Relaxed structures from a DFT study of a recoiling B atom in BN (F-43m); bonded to 4 N, 184-atom cell at 0 K, 38° from pointing at a bonded neighbour, on a line that passes 0.1 Å from the B atom 2.5 Å ahead

They can include metastable forms, forms that only their symmetry keeps from distorting, and reference structures, such as a clean host or a free molecule. Many lattices were held, and may come from another functional. Learned potentials proposed many of the starting structures, and made any amorphous part.

A supercell after a recoil (92 B and 92 N atoms), relaxed in r2SCAN:
184
Lattice="-9.0221 3.6089 5.4133 1.8044 1.8044 10.8266 0 10.8266 3.6089" pbc="T T T"
B 0.122 1.925 1.79
N -0.78 1.021 2.69
N -2.585 2.82 2.69
N -0.792 4.641 2.702
B -1.685 1.918 3.595
B -3.485 3.718 3.588
B 0.082 3.746 3.644
B -1.689 5.541 3.601
B 0.047 7.415 3.608
N -4.387 2.811 4.49
N -0.798 2.821 4.511
N -6.177 4.622 4.489
N -2.583 4.62 4.494
N -4.37 6.411 4.475
N -0.812 6.457 4.516
N -2.562 8.247 4.467
N -0.774 10.064 4.496
B -5.223 7.307 5.336
B 0.125 1.924 5.399
B -8.889 3.738 5.394
B -5.282 3.709 5.388
B -1.694 3.718 5.413
B -7.05 5.514 5.376
B -3.47 5.515 5.387
B -1.681 7.343 5.396
B -3.441 9.134 5.352
B 0.121 9.162 5.408
B -1.678 10.951 5.398
B 0.056 5.545 5.47
N -4.288 8.199 6.206
N -2.587 2.807 6.302
N -4.372 4.603 6.283
N -0.812 4.624 6.343
N -7.965 4.652 6.301
N -2.562 6.414 6.291
N -0.78 8.249 6.305
N -6.186 9.998 6.317
N -2.575 10.04 6.291
N -4.391 11.835 6.3
B -5.152 9.073 7.105
B -7.087 3.737 7.197
B -3.473 3.699 7.208
B 0.122 3.723 7.212
B -5.217 5.465 7.185
B -1.684 5.515 7.221
B -3.43 7.301 7.173
B 0.118 7.346 7.217
B -1.676 9.142 7.2
B -7.119 10.938 7.232
B -3.484 10.936 7.199
B 0.127 10.954 7.203
B -5.294 12.736 7.2
B -7.329 7.541 7.385
N -5.764 7.95 7.842
N -0.772 2.814 8.108
N -2.564 4.592 8.116
N 1.031 4.627 8.112
N -6.181 4.652 8.073
N -4.287 6.337 8.076
N -8.037 6.417 8.116
N -0.783 6.431 8.113
N -2.573 8.228 8.098
N -4.377 10.019 8.091
N -0.776 10.046 8.105
N -8.139 10.18 8.149
N -6.2 11.839 8.107
N -2.584 11.839 8.101
N -6.893 8.485 8.252
B 0.126 1.924 9.005
B -5.283 3.726 9.006
B -1.67 3.709 9.011
B -3.44 5.48 9.007
B 0.122 5.53 9.009
B -7.089 5.553 8.99
B -5.155 7.232 8.962
B -1.678 7.331 9.009
B -3.48 9.129 9
B 0.124 9.146 9.01
B -5.311 10.927 8.998
B -1.68 10.941 9.004
B -3.49 12.733 9.004
B -7.101 12.752 9.012
B -7.314 9.328 9.194
N -2.586 2.818 9.911
N 1.034 2.828 9.911
N -7.99 4.639 9.904
N -4.384 4.62 9.909
N -0.775 4.622 9.911
N -2.573 6.421 9.912
N 1.019 6.431 9.902
N -6.186 6.453 9.874
N -4.373 8.222 9.897
N -0.781 8.24 9.908
N -2.583 10.038 9.905
N 1.028 10.049 9.908
N -4.395 11.833 9.903
N -0.777 11.845 9.907
N -8.015 11.879 9.929
N -6.189 13.65 9.907
N -8.12 8.279 10.038
N -6.223 10.081 9.952
B -3.487 3.717 10.815
B 0.125 3.727 10.814
B -5.294 5.537 10.801
B -1.677 5.525 10.814
B -3.48 7.33 10.81
B 0.117 7.338 10.807
B -7.115 7.367 10.809
B -5.308 9.132 10.801
B -1.684 9.142 10.807
B -3.491 10.936 10.806
B 0.124 10.949 10.808
B -7.11 10.979 10.848
B -5.294 12.743 10.811
B -1.679 12.739 10.812
N -0.781 2.825 11.714
N -6.19 4.635 11.708
N -2.584 4.622 11.713
N 1.024 4.628 11.712
N -7.995 6.434 11.713
N -4.389 6.431 11.707
N -0.777 6.431 11.713
N -6.197 8.241 11.712
N -2.581 8.234 11.711
N 1.003 8.257 11.707
N -4.392 10.035 11.707
N -8.014 10.061 11.745
N -0.788 10.051 11.708
N -2.588 11.843 11.711
N -6.196 11.861 11.732
N 1.028 11.853 11.708
N -4.389 13.643 11.714
N -7.992 13.668 11.719
B -1.684 3.72 12.616
B -7.094 5.536 12.61
B -3.486 5.524 12.609
B 0.122 5.532 12.617
B -5.29 7.335 12.609
B -1.679 7.332 12.611
B -7.098 9.146 12.624
B -3.487 9.134 12.609
B 0.108 9.161 12.608
B -5.291 10.94 12.619
B -1.686 10.95 12.612
B -3.486 12.74 12.62
B -7.095 12.762 12.625
N -4.387 4.623 13.514
N -6.188 6.433 13.516
N -2.58 6.425 13.509
N -4.384 8.232 13.513
N -0.779 8.241 13.509
N -6.188 10.04 13.524
N -2.583 10.039 13.514
N 0.987 10.095 13.512
N -4.388 11.837 13.524
N -7.997 11.857 13.527
N -0.788 11.862 13.514
N -6.19 13.661 13.518
B -5.287 5.525 14.412
B -7.085 7.332 14.424
B -3.476 7.323 14.405
B -5.283 9.131 14.423
B -1.665 9.143 14.4
B -7.094 10.947 14.423
B -3.478 10.937 14.423
B 0.118 10.974 14.405
B -5.29 12.744 14.424
B -1.686 12.752 14.419
B -7.093 14.563 14.418
N -6.164 8.236 15.336
N -4.379 10.006 15.34
N -6.188 11.843 15.324
N -2.579 11.841 15.317
N -4.388 13.641 15.326
B -7.103 9.139 16.216
B -5.288 10.926 16.238
B -3.492 12.731 16.232
B -7.094 12.754 16.222
B -5.291 14.549 16.222
N -6.245 10.052 17.088
N -6.192 13.652 17.124
B -7.143 10.999 18.043
B -7.099 14.564 18.023
N -6.189 15.461 18.929

A supercell after a recoil (92 B and 92 N atoms), relaxed in r2SCAN:
184
Lattice="-9.0221 3.6089 5.4133 1.8044 1.8044 10.8266 0 10.8266 3.6089" pbc="T T T"
B 0.082 1.837 1.796
N -0.835 0.961 2.704
N -2.639 2.763 2.702
N -0.84 4.577 2.706
B -1.731 1.852 3.594
B -3.527 3.655 3.608
B 0.065 3.676 3.612
B -1.734 5.481 3.608
B 0.063 7.297 3.606
N -4.451 2.766 4.505
N -0.839 2.77 4.51
N -6.261 4.594 4.481
N -2.643 4.571 4.507
N -4.44 6.374 4.51
N -0.841 6.38 4.508
N -2.664 8.162 4.51
N -0.907 9.917 4.574
B 0.057 1.861 5.401
B -1.743 3.668 5.406
B -3.534 5.467 5.421
B 0.056 5.487 5.409
B -5.339 7.288 5.423
B -1.745 7.287 5.413
B -3.535 9.082 5.412
B 0.025 9.122 5.371
B -1.703 10.85 5.371
B -5.325 3.617 5.459
B -7.167 5.467 5.637
N -2.651 2.769 6.304
N -4.456 4.57 6.31
N -0.849 4.578 6.305
N -6.226 6.407 6.337
N -2.651 6.371 6.317
N -4.449 8.179 6.314
N -0.846 8.162 6.331
N -6.249 9.977 6.308
N -2.661 9.979 6.33
N -4.438 11.779 6.307
N -7.986 4.647 6.414
B -7.187 3.692 7.209
B -3.545 3.667 7.218
B 0.028 3.672 7.201
B -5.342 5.472 7.247
B -1.751 5.478 7.216
B -7.16 7.293 7.248
B -3.545 7.28 7.219
B 0.049 7.288 7.212
B -8.964 9.095 7.224
B -5.348 9.084 7.218
B -1.745 9.081 7.206
B -7.149 10.884 7.21
B -3.538 10.871 7.21
B 0.061 10.887 7.197
B -5.334 12.655 7.211
N -0.868 2.775 8.09
N -6.229 4.576 8.145
N -2.655 4.579 8.114
N 0.94 4.607 8.086
N -8.055 6.404 8.146
N -4.445 6.381 8.126
N -0.85 6.383 8.121
N -6.252 8.191 8.127
N -2.647 8.18 8.123
N -8.054 9.985 8.116
N -4.445 9.978 8.122
N -0.841 9.986 8.116
N -6.225 11.762 8.111
N -2.643 11.788 8.115
B -5.348 3.675 9.024
B -1.748 3.677 9.013
B -7.154 5.479 9.023
B -3.547 5.479 9.023
B 0.027 5.489 9.022
B -5.351 7.284 9.021
B -1.747 7.287 9.018
B -7.157 9.094 9.024
B -3.542 9.085 9.013
B 0.058 9.093 9.013
B -5.345 10.882 9.011
B -1.737 10.889 9.011
B -7.184 12.699 8.996
B -3.539 12.683 9.018
N 0.864 2.845 9.847
N -8.056 4.575 9.923
N -4.443 4.574 9.929
N -0.868 4.6 9.919
N -6.25 6.383 9.929
N -2.65 6.389 9.925
N 0.964 6.377 9.922
N -8.06 8.191 9.93
N -4.447 8.188 9.923
N -0.841 8.186 9.924
N -6.251 9.991 9.924
N -2.64 9.989 9.921
N 0.964 9.988 9.919
N -8.059 11.792 9.915
N -4.445 11.789 9.921
N -0.84 11.792 9.918
N -6.253 13.599 9.915
B 0.068 3.642 10.802
B -3.539 3.667 10.819
B -5.354 5.467 10.812
B -1.744 5.48 10.818
B -7.168 7.28 10.812
B -3.54 7.289 10.808
B 0.059 7.291 10.829
B -5.35 9.097 10.806
B -1.729 9.1 10.818
B -7.167 10.907 10.812
B -3.535 10.9 10.814
B 0.066 10.895 10.825
B -5.355 12.698 10.819
B -1.745 12.701 10.816
N -0.838 2.765 11.719
N -6.253 4.575 11.729
N -2.638 4.575 11.723
N 0.968 4.575 11.722
N -8.057 6.379 11.729
N -4.442 6.378 11.714
N -0.839 6.384 11.726
N -6.256 8.19 11.713
N -2.646 8.188 11.732
N 0.966 8.184 11.725
N -8.058 9.995 11.723
N -4.447 9.985 11.729
N -0.834 9.993 11.727
N -6.253 11.798 11.721
N -2.642 11.793 11.722
N 0.971 11.798 11.725
N -8.061 13.599 11.726
N -4.447 13.596 11.725
B -5.358 7.275 12.509
B -1.725 3.653 12.618
B -7.207 5.426 12.6
B -3.53 5.46 12.616
B 0.067 5.47 12.629
B -1.718 7.287 12.625
B -7.172 9.102 12.614
B -3.499 9.134 12.585
B 0.078 9.101 12.636
B -5.35 10.913 12.615
B -1.72 10.909 12.629
B -7.169 12.706 12.616
B -3.539 12.701 12.623
B 0.069 12.717 12.655
N -4.415 4.548 13.497
N -6.228 6.402 13.535
N -2.626 6.375 13.525
N -0.835 8.186 13.53
N -6.256 10.004 13.523
N -2.647 9.984 13.528
N 0.972 9.988 13.53
N -8.062 11.794 13.531
N -4.446 11.794 13.523
N -0.839 11.796 13.53
N -6.253 13.596 13.531
N -2.644 13.598 13.526
N -4.486 8.146 13.566
B -5.357 5.248 14.438
B -7.384 7.275 14.441
B -3.426 7.27 14.438
B -1.721 9.094 14.437
B -5.358 9.206 14.436
B -7.169 10.908 14.433
B -3.534 10.909 14.427
B -5.352 12.695 14.424
B -1.723 12.695 14.429
B -7.163 14.493 14.424
B -5.428 7.203 14.508
B 0.105 10.929 14.465
N -6.23 8.177 15.31
N -4.444 10 15.334
N -6.254 11.786 15.327
N -2.641 11.788 15.33
N -4.444 13.587 15.324
B -5.355 10.902 16.244
B -7.152 12.693 16.233
B -3.538 12.685 16.231
B -5.351 14.465 16.223
B -7.21 9.116 16.29
N -6.254 9.984 17.138
N -6.248 13.568 17.112
B -7.132 14.505 18.069
N -6.177 15.299 18.867
